First-principles data

crystal	symmetry	method	result
tetragonal V4Mo3Pt	P4/mmm	r²SCAN	ρ × λ (worst axis) 15.2 ×10⁻¹⁶ Ω m²
tetragonal TiTa3Ir4	P4/mmm	r²SCAN	real permittivity ε′ at 633 nm 14; imaginary part of the dielectric function at 633 nm 18
rhombohedral La2Zn15In2	R-3m	r²SCAN	minimum Zn–Zn interatomic distance 2.57 Å; minimum In–In interatomic distance 2.77 Å; nearest-neighbour bond length d(La–In) 3.16 Å
hexagonal Ag2AuV3S6	P-62m	r²SCAN	enthalpy of formation -0.8 eV per atom